Calculated properties

- single Re adatom on H-terminated Si(111) (one H per surface Si atom), surface reaction allowed: r2SCAN+rVV10 (remark: this method missed its lab check; it reacts with the surface, and a lower structure may well be missing) energy gain on adsorption of an isolated atom, E(slab) + E(free atom) − E(adatom/slab) 4.44 eV
- single Al adatom on bare Ti-terminated TiN(111), before reaction with the surface: RPBE (remark: the same calculation in r2SCAN+rVV10 missed its lab check; the program warned about an electronic state; the slab's magnetism may be an artefact) energy gain on adsorption of an isolated atom, E(slab) + E(free atom) − E(adatom/slab) 3.23 eV
- single Ir adatom on α-cristobalite SiO2(101) with 4.9 single silanols per nm², before reaction with the surface: HSE06+D3(BJ)//r2SCAN+rVV10 (remark: the same calculation in r2SCAN+rVV10 missed its lab check; may include a change of the surface itself; rests on an intact structure that is metastable against reacting with the surface) energy gain on adsorption of an isolated atom, E(slab) + E(free atom) − E(adatom/slab) 1.09 eV
- a single Ti adatom on Ru(0001), unreacted with the surface: DFT-PBEsol (remark: the same calculation in r2SCAN+rVV10 missed its lab check) energy gain on adsorption of an isolated atom, E(slab) + E(free atom) − E(adatom/slab) 6.74 eV